Simulation summary

[AM05] GeSiC2 [R3m], (11-20) face, t_film = 9.5 Å: work function φ = 4.59 eV
[PBEsol] Li3ZnSn [R3m], (11-20) face, t_film = 4.6 Å: work function φ = 3.21 eV
[r2SCAN] Ru2FePb [Fm-3m], (110) face, t_film = 8.8 Å (remark: doubtful): work function φ = 4.33 eV
[PW91] Y3Ru [Pnma], (010) face, t_film = 4.5 Å: work function φ = 1.79 eV